First-principles data

When tin replacing silicon complexed with fluorine replacing oxygen in quartz (O$_{2}$Si) in P3$_{2}$21 (net spin 0 μB at charge +1 and 1 μB at charge 0, in a metastable form at charge +1) is calculated with HSE06 + one-dimensional multiphonon theory (remark: it has rearranged away from the named sites; other routes probably dominate; such values missed their lab check badly, and real capture can be far faster), the direct nonradiative multiphonon electron capture cross section at T = 300 K, initial charge state +1 is 5.5e-20 cm², the direct nonradiative multiphonon electron capture cross section at T = 150 K, initial charge state +1 is 3.1e-20 cm², the direct nonradiative multiphonon electron capture cross section at T = 450 K, initial charge state +1 is 1.3e-19 cm², the direct multiphonon electron capture coefficient at 300 K for the defect in charge state +1 is 9.2e-13 cm³/s and the E$_{a}$ of the electron capture cross section around 300 K, defect initially in charge state +1 is 0.04 eV.